| compound | symmetry | system | method | remark | result |
|---|---|---|---|---|---|
| hexagonal LiIr | P-6m2, #187 | - | RPBE + Boltzmann transport with electron-phonon scattering | the same calculation in r2SCAN missed its lab check; may not be converged | phonon-limited resistivity at 295 K (along a) 6.76 μΩ cm; phonon-limited resistivity at 295 K (along c) 1680 μΩ cm; phonon-limited resistivity at 295 K (from the conductivity's mean over directions) 10.1 μΩ cm; electron mean free path at 295 K, as ρλ over the phonon-limited resistivity 7.28 nm |
| H adatom on Ir(111) already carrying 7.8 CH species/nm² | - | 1.03 nm² cell | r2SCAN+rVV10//rev-vdW-DF2 | the same calculation in rev-vdW-DF2 missed its lab check on clean surfaces | formation energy (against H2(g)) -0.46 eV; change in adsorption energy from the clean surface (positive if weaker) 0.16 eV |
| Ru(0001) slab carrying a complete H adlayer in the fcc hollows | - | reaction HfCp(NMe2)3 → C11H22HfN3* + H* (by C-H scission; HfCp(NMe2)3 = (cyclopentadienyl)tris(dimethylamido)hafnium), 1.01 nm² cell, gas at 10 Pa | transition-state theory on rev-vdW-DF2//r2SCAN+rVV10 | this method missed its lab check on sticking probabilities; a lower, reacted state exists; another reaction may be faster; assumes that the H is carried off | log10 of the net rate per site in s⁻¹, ignoring competing reactions (150 °C) -5.7; log10 of the net rate per site in s⁻¹, ignoring competing reactions (250 °C) -5.1; log10 of the net rate per site in s⁻¹, ignoring competing reactions (350 °C) -4.5; log10 of the net rate per site in s⁻¹, ignoring competing reactions (450 °C) -4.2 |
| (101) face of alpha-cristobalite SiO2 carrying 4.9 hydroxyls per square nanometre as single silanols | - | adsorbed product of the step Hf-O-H* + SiMe3(NMe2) → Hf-O-SiMe3* + HNMe2 (earlier: HfCl4 binds at O-H and loses Cl as HCl, then H2O replaces the grafted group's Cl with OH, releasing HCl (three times)), coverage 0.61 per nm² | r2SCAN on r2SCAN+rVV10 geometries | the product may have lower forms | shift of the vacuum level by the adsorbate (relative to the adsorbate-free surface) -0.42 eV |
| TiF4 on fluorinated monoclinic HfO2(-111) with 18.3 F/nm² | - | coverage 0.76 per nm², intact | r2SCAN+rVV10 | the surface is metastable, as it has a lower form; a bond of the surface opens | net Bader charge on the adsorbate 0.02 e; vacuum level shift on adsorption 0.19 eV |
| zincite (zinc oxide) | - | K-on-Zn substitution, net spin moment: 1 μB for charge 0, 0 μB for charge -1 | DD-r2SCAN | from an extrapolated curve; such barriers missed their lab check, and real ones can be far lower | Marcus capture barrier (electron capture at charge 0) 0.71 eV; classical capture barrier from the configuration-coordinate curves (hole capture at charge -1) 0.00 eV; Marcus capture barrier (hole capture at charge -1) 0.00 eV |
| H-covered 3C-SiC(001)-2×1 | - | band of the Si-H stretch of SiH bonded to two C and Si (one mode per cell) at the reacting site after the step CH3(g) + H* → CH4(g) (at a surface Si atom), 1.5 nm² cell | r2SCAN+rVV10 | the product may have lower forms | mean length of the stretching bonds 1.490 Å; Cartesian force constant between the bond's two atoms (along the bond) 15.9 eV/Å² |
| gaseous BH(NMe3) | - | name: hydrido(trimethylamine)boron | r2SCAN-D4//ωB97X-D3(BJ) | a ground state's spin is unsure | electronic energy of the triplet relative to the singlet -0.16 eV |
| gas-phase ion-pair formation e⁻ + MoCpH2 → MoH2⁺ (rearranged) + Cp⁻ + e⁻ | - | - | ωB97M-V//ωB97X-D3(BJ) | not checked against measurements | thermochemical threshold energy at 0 K 8.71 eV |
| Ge-doped rutile TiO2 (1 Ge replacing Ti in 8 formula units) | - | (101) film clamped to the lattice of SnO2, space group P1, the ideal rutile cell's axes | PBEsol | the same calculation in r2SCAN+rVV10 missed its lab check; the cell is polar, so this may be a frozen ferroelectric's response; r2SCAN+rVV10 missed a lab check of how strain shifts anatase's soft mode; undoped rutile TiO2 comes out much too soft | soft-mode frequency along a 79 cm-1; soft-mode frequency along b 79 cm-1; soft-mode frequency along c 125 cm-1; soft-mode share of the ionic permittivity along a 0.27; soft-mode share of the ionic permittivity along b 0.12; soft-mode share of the ionic permittivity along c 0.10 |
| [Fe(C2H4NO2)(H2O)4]²⁺ dissolved in water | - | octahedral, sextet, ligand bound by 1 O on N and 1 carbonyl O, protonated at amide N; ligand, in any protonation state: acetohydroxamate | ωB97M-V/SMD//B3LYP-D4 with no outer waters | - | Wiberg bond order from Fe to the ligand's O on N 0.58; Wiberg bond order from Fe to the ligand's carbonyl O 0.30; lowest Wiberg bond order from Fe to water 0.20; highest Wiberg bond order from Fe to water 0.21 |
| In-Ga-Zn oxide (amorphous, 1:1:2 metal atomic ratio) | - | O atom (bonded to 1 In, 1 Ga and 1 Zn; 3.31 Å from the defect) at interstitial H (charge +1; as a hydroxyl; nearest metals Zn at 2.3 Å, In at 2.6 Å, In at 2.8 Å, Ga at 2.8 Å and Zn at 3.3 Å) | HSE06 on r2SCAN geometries | such values missed their lab check; a learned potential made the glass | quadrupole coupling C_Q of ¹⁷O 3.95 MHz |
| antiparallel bilayer of GaSe-type AlS on H-MoTe2 midway between AbA BaaB and AbA CbbC stacking | - | sites lettered from the bottom, anions in capitals, strained to a common lattice | rev-vdW-DF2 | not checked against measurements; sensitive to the choice of valence shells | energy relative to AbA BaaB stacking 19.55 meV per unit cell; interlayer spacing between the facing atomic planes 3.474 Å |
| amorphous In-Ga oxide (In:Ga = 3:1) | - | O atom (bonded to 2 In and 1 Ga; 3.73 Å from the defect) at interstitial H (charge -1; as H on metal; nearest metals In at 1.8 Å, In at 1.9 Å, Ga at 2.8 Å, Ga at 3.0 Å and Ga at 3.7 Å) | HSE06 on r2SCAN geometries | such values missed their lab check; a learned potential made the glass; usually not the lowest form at this charge | quadrupole coupling C_Q of ¹⁷O 5.95 MHz |
| a-InGaZnO4 (cooled at 270 K/ps) with interstitial O | - | at a site where it rests at charge 0 as a peroxide ion, with O bonded to Zn at 1.91 Å, Zn at 1.98 Å, and O bonded to Ga at 1.91 Å, Zn at 2.16 Å | HSE06 | a learned potential made the glass; not checked against measurements, and a related check on crystals missed; a single hole may be bound too weakly; one site in one model | effective correlation energy U -0.84 eV |
| bare cubic TaN(100), distorted | - | C atom (in C5H7O; bonded to H and 2 C) of reacted acetylacetone (enol) (split into C5H7O (on Ta) and OH (on Ta)), coverage 0.65 per nm² | PBEsol ΔSCF on r2SCAN+rVV10 geometries | its lab check passed, but had no case like this; the thin slab distorts; the surface is metastable, as it has a lower form; the slab is probably too thin, so it may be 0.4 eV off; other products may be lower | core-level C 1s binding energy (from the Fermi level, calibrated to one measured line) 283.98 eV |